{"compound": "WMoSi4", "space_group": "C2/m", "system": "+1.5% shear strain between [001] and [010]", "method": "DFT-LDA", "D(E) averaged from about 0.2 eV below to about 0.2 eV above EF [states/eV per atom]": 0.085, "E_strained − E_unstrained [meV atom⁻¹]": 1.985, "τ_shear [GPa]": 3.195}
{"compound": "tetragonal CoAgAl₂", "space_group": "P4mm, No. 99", "method": "MACE-MPA-0 (machine-learned potential)", "c11 [GPa]": 112.5, "c12 [GPa]": 125.6, "c13 [GPa]": 90.66, "c33 [GPa]": 146.8, "c44 [GPa]": 78.35}